- AlIn$_2$Sr$_2$(100) surface (C2/m), 10.4 Å film: HSE06 electronic DOS in a window of about ±0.2 eV centered on the Fermi energy 0.694 states/eV per atom
- Hf3Ge2 (P4/mbm), Ni substituting for Hf (4-fold site), 1 in 18: MACE-MPA-0 (machine-learned potential) substitution energy E$_{sub}$ 1.21 eV
- Sr$_5$N$_2$S$_2$(100) surface (C2/m), 11.3 Å film: HSE06 CBM depth below vacuum 1.83 eV
- In2Al2PSb3 (Cm), (010) surface, 4.4 Å film: LDA CBM depth below vacuum 3.82 eV